Calculated properties

* PrOBr in P4/nmm, tetragonal, Pr vacancy: r2SCAN+rVV10 with HSE06 band edges spectral width of the emission at T = 300 K (e⁻ capture, initial q = -2) 0.58 eV
* L12 Pt3Ag in Pm-3m, dilute W solute: DFT (r2SCAN) (remark: it replaces Ag) solution energy E_sol at solute saturation -0.04 eV, solute relaxation volume -1.5 Å³ per solute atom
* CdCu2SiTe2S2 in Fmm2, orthorhombic, Li dopant on a Cd site: hybrid DFT (HSE06) (0/−) acceptor level above the valence band 0.05 eV, (0/−) acceptor level below the conduction band 1.12 eV
* RbMoO3(IO3) in Pna21, O vacancy, site 4a at 0.06 0.52 0.97: r2SCAN with HSE06 band edges (remark: further charges may be stable) number of unpaired electrons (q = +2) 0.00, number of unpaired electrons (q = +1) 1
* PbAs2O6 in P-31m, trigonal, F dopant on an O site, in the growth regime where the defect forms most readily: r2SCAN with HSE06 band edges defect formation energy E^f for a mid-gap Fermi level 0.91 eV
* Ti3SiN4(100) surface in Pm-3m, cubic, terminated by TiSiN2 over Ti2N2: DFT (r2SCAN) work function Φ 4.14 eV
* Bi2CuSbO6 in P21/c, Mg on Cu's site: r2SCAN with HSE06 band edges (+/−) transition level above the valence band 1.92 eV, (+/−) transition level below the conduction band 0.96 eV
* RhSr2SbO6(001) surface in P2_1/c, monoclinic, terminated by Sr2O2 over 2 O and, on the other side, terminated by 2 O over RhSb: DFT (r2SCAN) average surface energy 1.37 J/m2, bulk CBM minus lowest unoccupied surface-state energy 0.58 eV, half the trace of the mean surface stress tensor (tensile positive) 2.3 N/m